First-principles data

Within optB88-vdW on rev-vdW-DF2 geometries, an ordered monolayer of the alkyne C20H38 (Si-H* + R-C≡CH → Si-CH=CHR*, R = octadecyl) on Si(110) with a full monolayer of atomic H in atop positions (remark: this kind of calculation missed its lab check) is found to have a packing density with the lowest energy per molecule (out of 3.19 and 4.79) of 3.19 molecules/nm².